Calculated properties

We ran DFT (r2SCAN) on V_{Hf}× (site 1 of 2) in hafnium nickel arsenide Hf₃Ni₄As₄ (No. 42) (calculated in a cell of 33 atoms) and found that its average outward breathing displacement of the defect's nearest neighbours is -0.211 Å and its maximum atomic displacement in the host lattice is 0.218 Å.
When V_{Lu}× in cesium lutetium silver chloride Cs₂LuAgCl₆ (No. 225) (calculated in a cell of 40 atoms) is calculated with DFT (r2SCAN), the average outward breathing displacement of the defect's nearest neighbours is 0.334 Å and the maximum atomic displacement in the host lattice is 0.334 Å.
We ran DFT-PBEsol on V_{Cu}× in MnNiCu₂ intermetallic (No. 123) (calculated in a cell of 32 atoms) and found that its average outward breathing displacement of the defect's nearest neighbours is -0.025 Å and its maximum atomic displacement in the host lattice is 0.096 Å.
We ran DFT (r2SCAN) on V_{Zr}× (next to 1 B and 5 N) in Zr₅BN₄ (No. 87) (calculated in a cell of 30 atoms) and found that its average outward breathing displacement of the defect's nearest neighbours is 0.115 Å and its maximum atomic displacement in the host lattice is 0.149 Å.
We ran DFT (r2SCAN) on Ag_{Hf}× in HfAgZn intermetallic (No. 189) (calculated in a cell of 27 atoms) and found that its average outward breathing displacement of the defect's nearest neighbours is -0.009 Å and its maximum atomic displacement in the host lattice is 0.043 Å.
When a neutral Sr vacancy in Sr4Au3Bi (I4/mmm) (32-atom cell) is calculated with DFT (r2SCAN) (remark: doubtful: the result may have an error that comes from the set-up or the analysis), the average outward breathing displacement of the defect's nearest neighbours is 0.058 Å.
We ran DFT (r2SCAN) on In_{P}× (site 4 of 4) in InAl₅P₄Sb₂ (No. 156) (calculated in a cell of 48 atoms) and found that its average outward breathing displacement of the defect's nearest neighbours is 0.133 Å and its maximum atomic displacement in the host lattice is 0.235 Å.
We ran DFT (r2SCAN) on V_{Cu}× in MgCu₂GeSe₄ (No. 121) (calculated in a cell of 32 atoms) and found that its average outward breathing displacement of the defect's nearest neighbours is -0.097 Å and its maximum atomic displacement in the host lattice is 0.127 Å.
We ran DFT (r2SCAN) on V_{Pd}× (site 1 of 4) in Pd₉Cu₂Zn intermetallic (No. 123) (calculated in a cell of 48 atoms) and found that its average outward breathing displacement of the defect's nearest neighbours is -0.056 Å and its maximum atomic displacement in the host lattice is 0.083 Å.
When a neutral Ru vacancy in Zr6RuIn (R-3) (32-atom cell) is calculated with DFT (r2SCAN), the average outward breathing displacement of the defect's nearest neighbours is -0.126 Å and the maximum atomic displacement in the host lattice is 0.134 Å.
When V_{Al}× in indium gallium aluminum arsenide InGa₂AlAs₄ (No. 6) (calculated in a cell of 32 atoms) is calculated with DFT (r2SCAN), the average outward breathing displacement of the defect's nearest neighbours is -0.192 Å and the maximum atomic displacement in the host lattice is 0.502 Å.
When V_{Ir}× (site 1 of 4) in ScTi₂Ir₉ intermetallic (No. 123) (calculated in a cell of 48 atoms) is calculated with DFT (r2SCAN), the average outward breathing displacement of the defect's nearest neighbours is -0.010 Å and the maximum atomic displacement in the host lattice is 0.077 Å.
When V_{N}× (site 2 of 4) in hafnium zirconium nitride HfZr₆N₇ (No. 12) (calculated in a cell of 28 atoms) is calculated with DFT (r2SCAN), the average outward breathing displacement of the defect's nearest neighbours is 0.041 Å and the maximum atomic displacement in the host lattice is 0.064 Å.
When a neutral V-on-Ni antisite in V2NiAu (P4/mmm) (32-atom cell) is calculated with DFT (r2SCAN), the average outward breathing displacement of the defect's nearest neighbours is 0.039 Å and the maximum atomic displacement in the host lattice is 0.040 Å.
When Br_{Cl}× in Cs₂TeCl₄Br₂ (No. 139) (calculated in a cell of 36 atoms) is calculated with hybrid DFT (HSE06), the average outward breathing displacement of the defect's nearest neighbours is 0.023 Å and the maximum atomic displacement in the host lattice is 0.039 Å.
We ran DFT (r2SCAN) on a neutral Sr-on-Pt antisite (5-fold site) in Sr2RuPt3Ge4 (P-4m2) (30-atom cell) and found that its average outward breathing displacement of the defect's nearest neighbours is 0.359 Å and its maximum atomic displacement in the host lattice is 0.402 Å.
When V_{Co}× (14-fold site) in MnCo₃Ga₂ intermetallic (No. 65) (calculated in a cell of 24 atoms) is calculated with DFT (r2SCAN), the average outward breathing displacement of the defect's nearest neighbours is -0.002 Å and the maximum atomic displacement in the host lattice is 0.040 Å.
When V_{Y}× in Y₂Fe₃Al intermetallic (No. 166) (calculated in a cell of 24 atoms) is calculated with DFT (r2SCAN), the average outward breathing displacement of the defect's nearest neighbours is -0.016 Å and the maximum atomic displacement in the host lattice is 1.105 Å.
We ran DFT (r2SCAN) on C_{N}× in Sc₈CN₃S₃ (No. 166) (calculated in a cell of 60 atoms) and found that its average outward breathing displacement of the defect's nearest neighbours is 0.008 Å and its maximum atomic displacement in the host lattice is 0.026 Å.
We ran DFT (r2SCAN) on Ta_{V}× (site 2 of 2) in tantalum tungsten vanadium carbide Ta₂WV₃C₆ (No. 12) (calculated in a cell of 24 atoms) and found that its average outward breathing displacement of the defect's nearest neighbours is 0.042 Å and its maximum atomic displacement in the host lattice is 0.127 Å.
When Al_{Ge}× in zirconium copper aluminum germanide Zr₃CuAl₃Ge₂ (No. 189) (calculated in a cell of 27 atoms) is calculated with DFT (r2SCAN), the average outward breathing displacement of the defect's nearest neighbours is 0.000 Å and the maximum atomic displacement in the host lattice is 0.026 Å.
We ran DFT-PBEsol on Mn_{Ni}× in Heusler MnNi₂Sb (No. 225) (calculated in a cell of 32 atoms) and found that its average outward breathing displacement of the defect's nearest neighbours is 0.003 Å and its maximum atomic displacement in the host lattice is 0.024 Å.
When Sn_{Zr}× (site 2 of 2) in Zr₂Sn intermetallic (No. 62) (calculated in a cell of 24 atoms) is calculated with DFT (r2SCAN), the average outward breathing displacement of the defect's nearest neighbours is 0.019 Å and the maximum atomic displacement in the host lattice is 0.220 Å.
When In_{Mg}× in magnesium titanium indium carbide MgTi₄InC₂ (No. 187) (calculated in a cell of 32 atoms) is calculated with DFT (r2SCAN), the average outward breathing displacement of the defect's nearest neighbours is -0.012 Å and the maximum atomic displacement in the host lattice is 0.032 Å.
When a neutral O vacancy (site 3 of 3) in Sc5CO5 (C2/m) (33-atom cell) is calculated with DFT (r2SCAN), the average outward breathing displacement of the defect's nearest neighbours is 0.047 Å and the maximum atomic displacement in the host lattice is 0.084 Å.
When Co_{Mn}× in MnCo₂Sn intermetallic (No. 123) (calculated in a cell of 32 atoms) is calculated with DFT (r2SCAN), the average outward breathing displacement of the defect's nearest neighbours is -0.019 Å and the maximum atomic displacement in the host lattice is 0.058 Å.
When neutral antisite vanadium on the Pd sublattice (site 5 of 5) in VPd₁₄Ga intermetallic (No. 123) (calculated in a cell of 32 atoms) is calculated with DFT (r2SCAN), the average outward breathing displacement of the defect's nearest neighbours is -0.058 Å and the maximum atomic displacement in the host lattice is 0.344 Å.
We ran DFT (r2SCAN) on V_{Mo}× in W₂Mo₂Ir₃Pt intermetallic (No. 25) (calculated in a cell of 32 atoms) and found that its average outward breathing displacement of the defect's nearest neighbours is -0.022 Å and its maximum atomic displacement in the host lattice is 0.088 Å.
When V_{Au}× (site 2 of 3) in MnAu₅Cu₂ intermetallic (No. 55) (calculated in a cell of 32 atoms) is calculated with DFT (r2SCAN), the average outward breathing displacement of the defect's nearest neighbours is -0.067 Å and the maximum atomic displacement in the host lattice is 0.171 Å.
When a neutral Cu vacancy (next to 3 Ag, 5 Co and 4 Cu) in Co3Ag2Cu3 (Cm) (24-atom cell) is calculated with DFT (r2SCAN), the average outward breathing displacement of the defect's nearest neighbours is -0.032 Å and the maximum atomic displacement in the host lattice is 0.095 Å.
When a neutral Au vacancy in Zr2AuC (P21/m) (32-atom cell) is calculated with DFT (r2SCAN), the average outward breathing displacement of the defect's nearest neighbours is -0.026 Å and the maximum atomic displacement in the host lattice is 0.138 Å.
When Tl_{Tc}× in thallium technetium chloride Tl₂TcCl₆ (No. 225) (calculated in a cell of 36 atoms) is calculated with DFT (r2SCAN), the average outward breathing displacement of the defect's nearest neighbours is 0.233 Å and the maximum atomic displacement in the host lattice is 0.233 Å.